{"compound": "wurtzite GaN with Y on 8.33% of the cation sites", "system": "(0001) film at -2% biaxial strain, one quasi-random Ga44Y4N48 cell, uniform polarization reversal through the layered hexagonal structure", "method": "r²SCAN+rVV10", "remark": "this method missed its lab check; real films switch at far lower fields", "Ec (intrinsic, max. path slope, forward) [MV/cm]": 49.7, "backward intrinsic coercive field (maximum-slope estimate from the switching path) [MV/cm]": 49.4}